First-principles data

PET-OMat-S (machine-learned potential) predicts that GaAlNSb [No. 9] has a lowest optical phonon at the zone centre (negative if imaginary) of 95.95 cm⁻¹.